[HSE06 on r2SCAN+rVV10 geometries] wurtzite GaN alloyed with Lu at 33.3% of the cation sites, (0001) film, -1% biaxial strain, one Ga32Lu16N48 SQS, lowest-barrier unconstrained switching path found, 48 f.u. (remark: not checked against measurements): polarization switching barrier = 69.9 meV per formula unit
[DD-r2SCAN] monoclinic ZrO2 [P21/c], vanadium (V, which isn't a vacancy) on Zr's site, net spin 0 μB at charge +1 and 1 μB at charge 0 (remark: from an extrapolated curve; such barriers missed their lab check, and real ones can be far lower): classical electron-capture energy barrier from the crossing of the configuration-coordinate curves, initial charge +1 = 1.68 eV
[DD-PBE0 on HSE06 geometries] monoclinic HfO2 [P21/c], W on Hf's site next to interstitial O, charge -1, spin 1/2, about C1 symmetry, nucleus: Hf with 7 O at 2.03 to 2.32 Å, 3.4 Å from the atom with the most spin, mean of 2 alike (remark: hardly checked against measurements for such a metal; the isotropic part lacks core polarization): ¹⁷⁷Hf Fermi contact hyperfine interaction = 11.0 MHz, axial part (A∥ − A_iso)/2 of the ¹⁷⁷Hf hyperfine tensor = 0.50 MHz
[rev-vdW-DF2] Al(iPr-amd) adsorbed on Al-terminated Ni2Al3(10-11), iPr-amd: N,N'-diisopropylacetamidinate (remark: this method missed its lab check): ΔE_form (ref. Al(s), CH4(g), NH3(g), H2(g)) = 4.77 eV
[HSE06 on r2SCAN geometries] amorphous InGaZnO_x (In/Ga/Zn molar ratio 1/2/1), O atom (bonded to 2 Ga and 1 Zn at 1.79 to 2.02 Å), quenched sample no. 8, free of defects (remark: such values missed their lab check; a learned potential made the glass): ¹⁷O NMR quadrupolar coupling parameter C_Q = -5.38 MHz
[r2SCAN+rVV10] coherently strained 2 ML W overlayer on Ru(0001) (remark: the added element's arrangement is assumed): E_vac − EF = 5.56 eV
[DD-r2SCAN] rhombohedral AlLaO3 [#167], (Sr_La–F_O) defect complex, lowest-energy configuration for each charge state (remark: rough, as the host's stress is far from linear; the supercell may bias an open shell's anisotropy; depends on the cell's size; not checked against measurements): sensitivity of the defect formation energy to biaxial tensile strain in the (001) plane, charge state +1, electron chemical potential at the VBM = 92 meV/%, strain sensitivity of the defect formation energy under [100] uniaxial tensile stress, signed minimum over orientations (q = +1, Fermi level at VBM) = -45 meV/%, maximum strain derivative of the defect formation energy over orientations, uniaxial tension along [100], charge state +1, Fermi level at the VBM = 72 meV/%
[harmonic transition-state theory on RPBE//rev-vdW-DF2] TiBr3–Br bond-breaking step TiBr4* → TiBr3* + Br* on Al-terminated Al3Ti(110) with 7.1 CH3 nm⁻² preadsorbed, 1.4 nm² surface supercell (remark: the layer has a lower arrangement that the search missed; the search may have missed a lower arrangement of the layer; the layer is metastable; getting through the layer probably has a higher barrier; may be too fast, as any rise to the separated fragments isn't counted): log10 of the reactive uptake coefficient at 300 °C, excluding site blocking by the layer = -38.0